DFT results

formula & case & functional & remark & out-of-plane translational kinetic energy of the HfF$_5$ group at time 141.78 fs [eV] & out-of-plane translational kinetic energy of the HfF$_5$ group at time 167.52 fs [eV] & out-of-plane translational kinetic energy of the HfF$_5$ group at time 194.36 fs [eV] & out-of-plane translational kinetic energy of the HfF$_5$ group at time 221.36 fs [eV] & out-of-plane translational kinetic energy of the HfF$_5$ group at time 248.36 fs [eV] & out-of-plane translational kinetic energy of the HfF$_5$ group at time 274.94 fs [eV] \\
\hline
rearranged form of amorphous HfO2 with F, then modified (O replaced by 2 F: 3.3 per nm²) & recoil ejection of HfF5 from the surface, 15.99 eV outward normal kick, whole HfF$_5$ moiety with shared ligands, anchored by 1 Hf-O, 1 Hf-F and 4 F-Hf bonds, Hf 2.21 Å below the highest atom, 1.19 nm² cell, 0 K, 1 trajectory & r2SCAN molecular dynamics & may be off, as the trajectory didn't conserve energy well; a learned potential made the glass & 5.65 & 5.31 & 5.11 & 4.91 & 4.71 & 4.55 \\